BaSrAuGa (space group Amm2); DFT-r2SCAN; states at the Fermi level per eV per atom of its element (Ba 5d) 0.79; states at the Fermi level per eV per atom of its element (Sr 4d) 0.60; states at the Fermi level per eV per atom of its element (Au 5d) 0.096; states at the Fermi level per eV per atom of its element (Ga 4s) 0.015; states at the Fermi level per eV per atom of its element (Ga 4p) 1.25
Au$_4$In$_3$Sn$_3$ (space group No. 156); DFT-r2SCAN; states at the Fermi level per eV per atom of its element (Au 5d) 0.089; states at the Fermi level per eV per atom of its element (In 5s) 0.11; states at the Fermi level per eV per atom of its element (In 5p) 0.27; states at the Fermi level per eV per atom of its element (Sn 5s) 0.091; states at the Fermi level per eV per atom of its element (Sn 5p) 0.38
Ta$_3$Nb (space group No. 123); DFT-r2SCAN; states at the Fermi level per eV per atom of its element (Ta 5d) 1.12; states at the Fermi level per eV per atom of its element (Nb 4d) 1.09
CaRuN$_3$ (space group No. 10); DFT-r2SCAN; states at the Fermi level per eV per atom of its element (Ca 3d) 0.13; states at the Fermi level per eV per atom of its element (Ru 4d) 1.08; states at the Fermi level per eV per atom of its element (N 2p) 0.21